Simulation summary

HSE06 (partly with r2SCAN force constants) + T-matrix and Boltzmann transport predicts that interstitial Cu in α-Ga2O3 [R-3c] (charge +1, no free-carrier scattering, 1e20 defects/cm³) (remark: the same calculation in r2SCAN missed its lab check on dopants that give free carriers; the defect's scattering is probably a little low; rough, as an atom is too loosely held to be harmonic) has an average phonon-defect scattering rate at 1.5 THz due to force-constant changes only of 3.6 ns⁻¹, an average phonon-defect scattering rate at 2 THz due to force-constant changes only of 13 ns⁻¹, an average phonon-defect scattering rate at 3 THz due to force-constant changes only of 170 ns⁻¹, an average phonon-defect scattering rate at 4 THz due to force-constant changes only of 110 ns⁻¹, an average phonon-defect scattering rate at 6 THz due to force-constant changes only of 110 ns⁻¹ and an average phonon-defect scattering rate at 8 THz due to force-constant changes only of 170 ns⁻¹.